## amorphous In-Zn oxide (In:Zn = 1:5), O atom (bonded to 4 Zn; 3.46 Å from the defect) at an O vacancy holding one H (charge -1; as H on metal; the missing O was bonded to 2 In and 1 Zn; nearest metals In at 1.7 Å, Zn at 1.8 Å, In at 2.6 Å, Zn at 2.8 Å and In at 3.0 Å)
LAK on r2SCAN geometries results
remark: such values missed their lab check; a learned potential made the glass; it may ionize in a larger cell; metals trap two of the electrons, and in HSE06 such forms are almost never as stable as charge +1
C_Q (e²qQ/h) of ¹⁷O: -2.61 MHz

## InAlP2 (P-4m2) with Zn on 6.25% of the In sites (6.8×10²⁰ cm⁻³), ordered alloy, periodic array of neutral dopants, at the undoped r2SCAN lattice, no spin-orbit coupling
TASK on r2SCAN geometries results
remark: not checked against measurements
distance of E_F below the VB edge (undoped host, equal number of holes, jellium countercharge): 0.218 eV

## non-crystalline Ga-Zn oxide of metal composition Ga:Zn = 1:2, O atom (bonded to 1 Ga and 2 Zn; to 1 Ga and 3 Zn without the defect; 3.58 Å from the defect) at an O vacancy holding one H (charge -1; as H on metal; the missing O was bonded to 3 Ga; nearest metals Ga at 1.5 Å, Ga at 1.9 Å, Ga at 2.0 Å, Zn at 2.5 Å and Zn at 3.4 Å)
r²SCAN results
remark: not checked against measurements; a learned potential made the glass; it may ionize in a larger cell; metals trap two of the electrons, and in HSE06 such forms are almost never as stable as charge +1; without the cell's charged background, about 0.2 eV higher per unit of positive charge; with the core hole its sign may differ
initial-state O 1s core-level shift (CLS) from the mean O binding energy in the defect-free film: -0.56 eV
initial-state oxygen 1s core-electron binding energy minus that of the same atom without the defect: -0.28 eV

## AlSb [F4̄3m, no. 216], S_{Sb}, charge state +1
r²SCAN results
isotropic on-site force constant of S: 5.2 eV/Å²

## anatase TiO₂ [I4₁/amd, no. 141], Ni_{Ti}, charge -2, spin 1, about D2d symmetry, nucleus: Ti with 6 O at 1.86 to 2.03 Å, 2.99 Å from the atom with the most spin, mean of 4 alike
DD-PBE0 on HSE06 geometries results
remark: hardly checked against measurements for such a metal
⁴⁷Ti isotropic hyperfine coupling constant: 0.35 MHz
⁴⁷Ti anisotropic hyperfine coupling b (A∥ = a + 2b): -0.17 MHz

## SiCl₄ on Si-terminated TaSi₂(101̄2) with 3.9 preadsorbed N(CH₃)₂ per nm², surface cell area 1.53 nm²
rev-vdW-DF2 results
net Bader charge of the adsorbate: 0.00 e
ΔΦ (after minus before adsorption): 0.04 eV
harmonic ν_max of the adsorbate: 596 cm^-1

## clean ZrN(100), ordered monolayer of the carboxylic acid C11H5F17O2 (R-COOH → RCOO* + ½ H2, R = 1H,1H,2H,2H-perfluorodecyl), Γ = 3.82 molecules nm⁻², 2/cell
rev-vdW-DF2 results
remark: this kind of calculation missed its lab check; such tilts were far too large
average chain tilt angle with respect to the surface normal: 14 °

## In-Ga-Zn oxide (amorphous, 1:2:1 metal atomic ratio), O atom (bonded to 3 Ga and 1 Zn at 1.85 to 2.36 Å), non-defective cell, melt-quench realization 7
HSE06 on r2SCAN geometries results
remark: such values missed their lab check; a learned potential made the glass
C_Q (e²qQ/h) of ¹⁷O: 2.93 MHz